First-principles data

When a hydrogen interstitial (H_i) in beta-silicon carbide (charge state -1, free-carrier scattering neglected, defect concentration 1 × 10²⁰ cm⁻³) is calculated with r2SCAN + T-matrix and Boltzmann transport (remark: this method missed its lab check on dopants that give free carriers; the defect's scattering is probably a little low), the mean phonon-defect scattering rate at 2 THz (force-constant perturbation only) is 0.064 ns⁻¹, the mean phonon-defect scattering rate at 3 THz (force-constant perturbation only) is 0.36 ns⁻¹, the mean phonon-defect scattering rate at 4 THz (force-constant perturbation only) is 1.4 ns⁻¹, the mean phonon-defect scattering rate at 6 THz (force-constant perturbation only) is 25 ns⁻¹, the mean phonon-defect scattering rate at 8 THz (force-constant perturbation only) is 130 ns⁻¹ and the mean phonon-defect scattering rate at 12 THz (force-constant perturbation only) is 45 ns⁻¹.

We ran r2SCAN + T-matrix and Boltzmann transport on Li on C's site in C in Fd-3m (charge +1, 2 unpaired electrons, Li relaxed off the site, no free-carrier scattering, 1e20 defects/cm³) (remark: this method missed its lab check on dopants that give free carriers; leaves out scattering by the defect's spin or reorientation; rough, as an atom is too loosely held to be harmonic) and found that its mean phonon-defect scattering rate at 4 THz (force-constant perturbation only) is 140 ns⁻¹, its mean phonon-defect scattering rate at 6 THz (force-constant perturbation only) is 4.1 ns⁻¹, its mean phonon-defect scattering rate at 8 THz (force-constant perturbation only) is 21 ns⁻¹, its mean phonon-defect scattering rate at 12 THz (force-constant perturbation only) is 180 ns⁻¹, its mean phonon-defect scattering rate at 16 THz (force-constant perturbation only) is 140 ns⁻¹ and its mean phonon-defect scattering rate at 24 THz (force-constant perturbation only) is 120 ns⁻¹.